Computed values

formula	symmetry	functional	remark	net spin moment [μB/atom]
triclinic Nd8PoO3(AsO4)7F	P1	DFT-r2SCAN	4f moments left out	0.0
alpha-Si3N4	P31c	DFT-r2SCAN	-	0.0
Fe2Co3P	P-3m1	DFT-r2SCAN	-	1.9
tetragonal K2CuNbO3Te	P4/nmm	DFT-r2SCAN	-	0.0
cubic HfAuIn	F-43m	DFT (LDA)	-	0.0
rhombohedral KHf3N4	R3m	DFT-r2SCAN	-	0.0
tetragonal Y5Ir4Ge10	P4/mbm	DFT-r2SCAN	-	0.0
orthorhombic Cs3Ca8Ni8Ru16Si8P16	Immm	DFT-r2SCAN	-	0.0
orthorhombic Tl2Ga2Se3S	Aea2	DFT-r2SCAN	-	0.0
orthorhombic Na3Ca2NbO6	Fddd	DFT-r2SCAN	-	0.0
tetragonal Be2GeSiP4	I-42m	HSE06+D3	-	0.0
monoclinic Ba2SrUO6	P21/c	DFT-HSE06	-	0.0
rhombohedral MgIn3As3Te	R3m	r2SCAN+rVV10	-	0.0
V7S15	P-1	r2SCAN+rVV10	the magnetic order is undecided	0.6
Co3SeS	R3	DFT-r2SCAN	-	0.0
monoclinic Zn7PdSb16F64	C2/m	rev-vdW-DF2	-	0.0